Simulation summary

crystal & space group & system & functional & mean-field Curie temperature from the magnetic force theorem [K] \\
\hline
tetrataenite (NiFe) & - & transition: Curie & LDA force theorem, mean field & 1342 \\
Co$_{3}$MnSc$_{2}$ & R-3m, No. 166 & transition: Curie & PBE force theorem, mean field & 990 \\
Co2VSi & Fm-3m & transition: Curie & PBE force theorem, mean field & 489 \\
Heusler SnMnNi$_{2}$ & - & transition: Curie & PBE force theorem, mean field & 420 \\
Zn$_{2}$Co$_{15}$Y$_{2}$ & R-3m, No. 166 & transition: Curie & PBE force theorem, mean field & 1255 \\
Fe$_{8}$C & I4/mmm, No. 139 & transition: Curie & PBE force theorem, mean field & 1757 \\
L12 Fe3Pt & Pm-3m & transition: Curie & PBE force theorem, mean field & 972 \\